Calculated properties

Formula; Space group; Case; Method; Remark; Result
Ba2Si5N8 (101) surface; Pmn21; -; r2SCAN meta-GGA; may be polar; E_surf 1.97 J m⁻²
Al2BaO4; P-31m; -; r2SCAN meta-GGA; -; compression modulus 97 GPa
CuSbTe; Pnma; (100) surface; r2SCAN meta-GGA; -; E_surf 0.34 J m⁻²
Sn2MoBa12SbP12; P1; -; r2SCAN+rVV10; -; compression modulus 43 GPa
ScNiRh2B; P4/mmm; -; RPA on RPBE's orbitals, for r2SCAN's lowest face; -; RPA surface energy 2.51 J m⁻²
Pa3CsO2N4; P-3m1; -; HSE06 hybrid DFT; -; theoretical bandgap 2.07 eV
YCsS2; R-3m; gap: HSE06, wavelength: 589, thickness: 500; r2SCAN+rVV10 with independent particles and HSE06's gap; -; "polarization anisotropy of the absorption onset 0.02 eV; optical absorption coefficient α at 589 nm 0.00 per μm; theoretical maximum solar cell efficiency for a film 500 nm thick 0.5 %; independent-particle electronic dielectric constant 4.66; Abbe value 16.1"
NaSbTe2; Fd-3m; -; r2SCAN+rVV10; -; enthalpy of formation -0.53 eV/atom